amorphous InGaZnO4 surface with OH at an areal density of 6.9 nm⁻², surface Ga atom (bonded to 4 O; 1.7 Å below the adsorbate-free surface's top heavy atom; one of 2 alike) beside the adsorbed product of the step O-H* + O-Mg(C5H5)* → (O)2Mg* + CpH (earlier: MgCp2 binds at O-H and loses Cp as CpH), adsorbed at a surface density of 0.86 × 10¹⁴ per cm²; HSE06 ΔSCF on r2SCAN+rVV10 geometries (remark: its lab check passed, but had no case like this; one small patch, and a learned potential made the glass; the surface is metastable, as it has a lower form; its calibration, in a metal, may not carry over; the product may have lower forms); binding energy E_b of the gallium 2p3/2 level with respect to the vacuum level of the surface without adsorbates (calibrated to one measured line) 1121.69 eV